Simulation summary

When the V_Hf–P_Si center in hafnon (hafnium orthosilicate) (charge -1, C1 symmetry, atom: the defect's O, with 1 O and 1 Si as neighbours) is calculated with DFT (r2SCAN) (remark: further local modes may be missing), the ∠O–O–Si is 115 deg. When the Oᵢ–Oᵢ center in low quartz (silicon dioxide) (charge -2, C1 symmetry, atom: one of the defect's two O, with 1 O and 1 Si as neighbours) is calculated with DFT (r2SCAN) (remark: further local modes may be missing), the ∠O–O–Si is 106 deg.